First-principles data

| compound | symmetry | system | method | separation between the lithium atom and each of its 4 nearest boron atoms [Å] | harmonic lithium–boron stretch constant for the 4 closest boron atoms [eV/Å²] | separation between the lithium atom and each of its 6 nearest arsenic atoms [Å] | harmonic lithium–arsenic stretch constant for the 6 closest arsenic atoms [eV/Å²] |
|---|---|---|---|---|---|---|---|
| cubic BAs | #216 | interstitial Li atom (Li_i), charge state +1 | DFT-PBEsol | 2.11 | 3.0 | 2.44 | 2.7 |